Simulation summary

* elementary step cyclo[C(C(C)(CH3))CHCHC(CH3)CHCH]* + O* -> cyclo[C(C(C)(CH3))CHCHC(CH2)CHCH]* + OH* on the Ru(0001) surface: r²SCAN+rVV10//rev-vdW-DF2 (remark: not checked against measurements) reaction energy (each species adsorbed separately) 0.40 eV